First-principles data

According to PET-OMAD-S (machine-learned potential), monoclinic Ag2HgGeSSe3 in Cm, no. 8 (under biaxial strain of +1% in the (001) plane, other dimensions fixed) has a total energy per atom referenced to zero strain of 1.748 meV/atom and an avg. in-plane stress (+ = tension) of 1.089 GPa.